First-principles data

DFT (PBEsol) predicts that Hg2Zn2SeSTe2 (P3m1) (2 + 2 superlattice) has a computed band gap of 0.0 eV.

r2SCAN meta-GGA gives Pd2SiGe (P21/c) (2 + 2 superlattice) a density of states N(E) averaged over approximately EF ± 0.4 eV of 0.296 states/eV per atom.